Calculated properties

According to r2SCAN+rVV10, Y2Te (Pnma) has a mean Bader effective charge Q_B of Y of 0.89 e and a mean Bader effective charge Q_B of Te of -1.78 e. At the r²SCAN level, Sc11Fe4 (Fm-3m) shows a mean Bader effective charge Q_B of Sc of 1.14 e and a mean Bader effective charge Q_B of Fe of -3.13 e. According to r²SCAN, Hf6AlBi2 (P-62m) has a mean Bader effective charge Q_B of Hf of 0.81 e, a mean Bader effective charge Q_B of Al of -1.43 e and a mean Bader effective charge Q_B of Bi of -1.71 e. At the r²SCAN level, Li4Ba2SrP4 (Immm) shows a mean Bader effective charge Q_B of Li of 0.86 e, a mean Bader effective charge Q_B of Ba of 1.21 e, a mean Bader effective charge Q_B of Sr of 1.44 e and a mean Bader effective charge Q_B of P of -1.83 e. According to r²SCAN, KBaAmO4 (I4mm) has a mean Bader effective charge Q_B of K of 0.84 e, a mean Bader effective charge Q_B of Ba of 1.58 e, a mean Bader effective charge Q_B of Am of 2.39 e and a mean Bader effective charge Q_B of O of -1.20 e. At the r²SCAN level, NaLiNH (Pnma) shows a mean Bader effective charge Q_B of Na of 0.82 e, a mean Bader effective charge Q_B of Li of 0.86 e, a mean Bader effective charge Q_B of N of -1.87 e and a mean Bader effective charge Q_B of H of 0.19 e. At the r²SCAN level, Mg8RuSn2 (Immm) shows a mean Bader effective charge Q_B of Mg of 1.43 e, a mean Bader effective charge Q_B of Ru of -5.78 e and a mean Bader effective charge Q_B of Sn of -2.85 e. At the r²SCAN level, Hf2V2Ru (I4/mmm) shows a mean Bader effective charge Q_B of Hf of 1.11 e, a mean Bader effective charge Q_B of V of -0.22 e and a mean Bader effective charge Q_B of Ru of -1.78 e. At the r2SCAN+rVV10 level, RbErS2 (R-3m) shows a mean Bader effective charge Q_B of Rb of 0.80 e, a mean Bader effective charge Q_B of Er of 1.98 e and a mean Bader effective charge Q_B of S of -1.39 e. At the r²SCAN level, La6MgGe2S14 (P3) shows a mean Bader effective charge Q_B of La of 1.96 e, a mean Bader effective charge Q_B of Mg of 1.69 e, a mean Bader effective charge Q_B of Ge of 1.44 e and a mean Bader effective charge Q_B of S of -1.17 e. At the r²SCAN level, CoSn-type RhPb shows a mean Bader effective charge Q_B of Rh of -0.42 e and a mean Bader effective charge Q_B of Pb of 0.42 e. At the r2SCAN+U+rVV10 level, RbTl3Cr2Cl9 (P-3m1) shows a mean Bader effective charge Q_B of Rb of 0.88 e, a mean Bader effective charge Q_B of Tl of 0.79 e, a mean Bader effective charge Q_B of Cr of 1.54 e and a mean Bader effective charge Q_B of Cl of -0.70 e. According to r²SCAN, CrMn2AlC (P4/mmm) has a mean Bader effective charge Q_B of Cr of 0.49 e, a mean Bader effective charge Q_B of Mn of 0.42 e, a mean Bader effective charge Q_B of Al of 0.43 e and a mean Bader effective charge Q_B of C of -1.75 e. According to r²SCAN, Ba2ScOsO6 (Fm-3m) has a mean Bader effective charge Q_B of Ba of 1.58 e, a mean Bader effective charge Q_B of Sc of 2.08 e, a mean Bader effective charge Q_B of Os of 2.31 e and a mean Bader effective charge Q_B of O of -1.26 e. According to r²SCAN, Zr6PtZn5 (Immm) has a mean Bader effective charge Q_B of Zr of 1.22 e, a mean Bader effective charge Q_B of Pt of -2.20 e and a mean Bader effective charge Q_B of Zn of -1.03 e. At the r2SCAN+rVV10 level, La2HBr3 (C2/m) shows a mean Bader effective charge Q_B of La of 1.51 e, a mean Bader effective charge Q_B of H of -0.84 e and a mean Bader effective charge Q_B of Br of -0.73 e. At the r²SCAN level, Sr2CuZn7 (P-4m2) shows a mean Bader effective charge Q_B of Sr of 1.38 e, a mean Bader effective charge Q_B of Cu of -0.41 e and a mean Bader effective charge Q_B of Zn of -0.34 e. According to r²SCAN, Sc8SnS4 (I4/m) has a mean Bader effective charge Q_B of Sc of 1.19 e, a mean Bader effective charge Q_B of Sn of -2.11 e and a mean Bader effective charge Q_B of S of -1.85 e. At the r²SCAN level, Mg3VRh4 (P4/mmm) shows a mean Bader effective charge Q_B of Mg of 1.58 e, a mean Bader effective charge Q_B of V of 1.23 e and a mean Bader effective charge Q_B of Rh of -1.49 e. According to r2SCAN+U, Mg2MnHfO6 (R3) has a mean Bader effective charge Q_B of Mg of 1.76 e, a mean Bader effective charge Q_B of Mn of 2.04 e, a mean Bader effective charge Q_B of Hf of 2.68 e and a mean Bader effective charge Q_B of O of -1.37 e. At the r2SCAN+rVV10 level, BaCuPuTe3 (Cmcm) shows a mean Bader effective charge Q_B of Ba of 1.41 e, a mean Bader effective charge Q_B of Cu of 0.16 e, a mean Bader effective charge Q_B of Pu of 1.57 e and a mean Bader effective charge Q_B of Te of -1.05 e. According to r²SCAN, Ra2AmOsO6 (Fm-3m) has a mean Bader effective charge Q_B of Ra of 1.61 e, a mean Bader effective charge Q_B of Am of 2.08 e, a mean Bader effective charge Q_B of Os of 2.25 e and a mean Bader effective charge Q_B of O of -1.26 e. At the r²SCAN level, BaCuH3 (Cmc2_1) shows a mean Bader effective charge Q_B of Ba of 1.43 e, a mean Bader effective charge Q_B of Cu of 0.16 e and a mean Bader effective charge Q_B of H of -0.53 e. At the r²SCAN level, RuSb2O6 (P4_2/mnm) shows a mean Bader effective charge Q_B of Ru of 1.40 e, a mean Bader effective charge Q_B of Sb of 2.94 e and a mean Bader effective charge Q_B of O of -1.21 e.